Computed values

Calculations on ligand release Al(CH3CH(CH2)CH3)Br2* → AlBr2* + CH3CH(CH2)CH3* on the Al-terminated D023 ZrAl3(110) slab with RPBE//rev-vdW-DF2 (remark: this method puts whole depositions too far uphill) yield a reaction energy for separately adsorbed reactants and products of 0.05 eV.

Calculations on *Al(C2H5)3Cl + *NiCl → *Al(C2H5)2Cl + *Ni(C2H5)Cl on Al-terminated NiAl(100) with optB88-vdW//rev-vdW-DF2 (remark: this method puts whole depositions too far uphill) yield a reaction energy for separately adsorbed reactants and products of -0.66 eV.

Calculations on the reaction CCCHCHO* + O* → CCCHCO* + OH* on the Ir(100) surface with RPBE//rev-vdW-DF2 (remark: not checked against measurements) yield a reaction energy for separately adsorbed reactants and products of -0.47 eV.

Calculations on the reaction AlH(CH3)2Cl* + RuCl3* → Ru(CH3)Cl3* + AlH(CH3)Cl* on the Al/Ru-terminated RuAl(110) surface with rev-vdW-DF2 (remark: this method puts whole depositions too far uphill) yield a reaction energy for separately adsorbed reactants and products of -1.19 eV.

Calculations on the surface reaction Al(CH3)3_ads → Al(CH3)2_ads + CH3_ads on Ni2Al3(10-11), Al termination with r2SCAN+rVV10//rev-vdW-DF2 (remark: this method puts whole depositions too far uphill) yield a reaction energy for separately adsorbed reactants and products of -0.64 eV.

Calculations on the Rh(100) surface reaction (MeCp)* + O* → cyclo[C(CH2)CHCHCHCH]* + OH* with optB88-vdW//rev-vdW-DF2 (remark: not checked against measurements) yield a reaction energy for separately adsorbed reactants and products of -0.36 eV.

Calculations on the surface reaction SiF2I2_ads → SiF2I_ads + I_ads on Ti5Si3(0001), Si/Ti termination with optB88-vdW//rev-vdW-DF2 (remark: not checked against measurements; the program warned about an electronic state; an adsorbate has partly split) yield a reaction energy for separately adsorbed reactants and products of -1.84 eV.

Calculations on the reaction Si2H6* + Cl* → SiH3SiH2* + HCl* on Si-terminated IrSi(011) (axes b < a < c) precovered with 8.9 Cl per nm² (slab cell with a surface area of 1.57 nm²) with rev-vdW-DF2 (remark: not checked against measurements) yield a reaction energy for separately adsorbed reactants and products of -0.83 eV.